Calculated properties

S substituting for Co at the CoAl(110)/Si-terminated 3C-SiC(111) coincidence interface, A = 0.90 nm² per solute, coincidence lattice of 8:11 surface meshes, azimuthal rotation 12.4°, SiC strained by 3.1% and -3.3%
functional: DFT (PBEsol)
remark: not checked against measurements; an idealized interface, with no sites tried inside the SiC; the host has moments that may be an artifact; the interface was relaxed in a higher electronic state
segregation energy from a substitutional site in bulk CoAl (negative if bound) (most stable site): -2.41 eV